DFT results

compound  case  theory  remark  mean shift of the O K-edge absorption onset for the 3 sites coordinated by 2 Ga and 2 Zn, relative to the same atom in the defect-free structure [eV]  mean shift of the O K-edge absorption onset for the 4 sites coordinated by 2 In and 1 Ga, relative to the same atom in the defect-free structure [eV]  shift of the onset of the O K-edge absorption (relative to the same atom without the defect, mean over the 9 sites where it's bonded to 2 In, 1 Ga and 1 Zn) [eV]  mean shift of the O K-edge absorption onset for the 6 sites coordinated by 3 In and 1 Ga, relative to the same atom in the defect-free structure [eV]  mean shift of the O K-edge absorption onset for the 4 sites coordinated by 3 In and 1 Zn, relative to the same atom in the defect-free structure [eV]  mean shift of the O K-edge absorption onset for the 6 sites coordinated by 1 In and 2 Ga, relative to the same atom in the defect-free structure [eV]
amorphous InGaZnO4  O atom (of those within 4 Å) whose 1s level changes most at an O vacancy (charge +2)  r2SCAN with half a core hole  such values missed their lab check; a learned potential made the glass; some sites include a lasting rearrangement of the glass  -0.41  -0.51  -0.05  -0.01  -0.36  0.10